## rhombohedral C8 Mo1 Si4 Ti3 (space group R3m), external pressure of 3 GPa
MS1 results
density of states within about 0.4 eV of the Fermi energy: 0.213 states/eV per atom

## trigonal Gd2 S2 Te1 (space group P-3m1)
PET-OMat-S (machine-learned potential) results
B0: 56 GPa

## monoclinic Cu2 Mg1 S1 Se3 Si1 (space group Cm)
PBEsol results
average electron effective mass: 0.14 m_0

## trigonal Al2 Ga1 Sb3 (space group P3m1)
HSE06@PBE results
calculated band gap: 1.13 eV